First-principles data

formula, space group, system, theory, remark, result
Ti3Ba4O10, "Fmm2, no. 42", Ba_i, r2SCAN with HSE06 band edges, further charges may be stable, unpaired electron count at charge +2 0.00; unpaired electron count at charge +1 1
red lead (Pb3O4), -, "(110) face, outermost layer Pb, subsurface O, from the bulk band edges", r²SCAN, -, ionization energy 5.01 eV
zincblende GaP, -, "Cu interstitial migration, charge state +1", RPA+ on HSE06's orbitals, -, E_mig for diffusion in three dimensions 0.42 eV
Au2Cs3Br11, "P2_1/c, no. 14", "(010) face, outermost layer Br, subsurface a half layer of Br, Br, Cs, Br, Br, Au, a half layer of Br and Cs, from the bulk band edges", HSE06, -, ionization energy 8.10 eV
Sc2S1.1Se1.9, "Fddd, no. 70", chemically disordered alloy, r²SCAN, -, V/N 23.2 Å³ per atom
TmHoGeBr2, "P3m1, no. 156", -, r2SCAN+rVV10, 4f levels left out, E_exf per unit area 13.4 meV/Å^2; exfoliation energy per atom 38 meV per atom; exfoliation energy relative to a lower-energy bulk stacking 13.6 meV/Å^2; vacuum level difference between the two sides of the monolayer 0.05 eV
GaInZn2Sc4, "R-3m, no. 166", "(11-20) face, outermost layer GaInZn2Sc4, subsurface GaInZn2Sc4", r²SCAN, -, workfunction 3.98 eV
La4N2S3, "Pnnm, no. 58", "(100) face, outermost layer a half layer of S, subsurface N", r²SCAN, -, surface energy γ 0.73 J/m2
Mg4TeSe2S, P-4m2, "(001) surface, ending in half a plane of Te over Mg", r2SCAN+rVV10, -, "Te surface-atom displacement along the outward normal, referenced to the slab center 0.21 Å"
stannite-type SnCdCu2S4, -, "V_Cu, optimal growth conditions for forming the defect", r2SCAN with HSE06 band edges, -, ΔEf(q = 0) with the Fermi energy at the VBM 1.05 eV; ΔEf(q = -1) with the Fermi energy at the VBM 1.11 eV
CeCsF5, "P2_1/c, no. 14", "(001) face, outermost layer CsF, subsurface Cs", r²SCAN, -, energy of occupied surface states above the valence band maximum 0.11 eV; isotropic surface stress f (tensile positive) 0.3 N/m
beta-ZnB4O7, -, "(010) face, outermost layer O, subsurface 2 B (out of B2O4), Zn, 4 O (out of B2O4) and 2 O", r²SCAN, -, calculated surface band gap 4.53 eV
monoclinic HfO2, "P2_1/c, no. 14", O_i–S_O, r²SCAN, -, association energy (isolated defects minus complex) for (S_O–O_i)[-2] from S_O[0] + O_i[-2] 0.50 eV
HgCu2SiSe4, "Pmn2_1, no. 31", Hg_Cu, r2SCAN with HSE06 band edges, -, donor level (0/+1) above Ev 1.04 eV; donor level (0/+1) below Ec 0.01 eV
LaV0.5Fe0.5O3, P21/c, random alloy, HSE06, -, calculated band gap 2.15 eV
MoWS4, "Cmm2, no. 35", "V_W[0], μ_W at the W-rich limit", r2SCAN+rVV10, -, change in total magnetization 0.0 μ_B